A surface O atom (bonded to Si, and to Si of the adsorbate; 0.8 Å below the adsorbate-free surface's top heavy atom) beside reacted SiCl4 (split into Cl3Si (on O) and CH3Cl (with CH3 from the slab, with no bond to the surface)) on α-cristobalite SiO<sub>2</sub>(101) surface with 4.9 OCH<sub>3</sub> groups per nm² (coverage 0.61 per nm²) was studied in PBEsol ΔSCF on r²SCAN+rVV10 geometries (remark: its lab check passed, but had no case like this; other products may be lower), where its O 1s core ionization energy (relative to the vacuum level of the surface with no adsorbate, calibrated using one experimental peak) equals 537.43 eV and its binding energy offset of the oxygen 1s photoemission peak from the substrate's own peak equals 0.57 eV.
Within r²SCAN+rVV10, a wurtzite AlN(0001) capacitor with short-circuited Pt(111) electrodes (8 cation planes thick, fcc Pt strained to fit the film, abrupt single-domain model, with 1/3 N added for each outermost cation at its top interface, polarized toward the top interface) (remark: not checked against measurements) is found to have a mean cation–anion relative polar displacement along the plane normal in the bulk of 0.59 Å.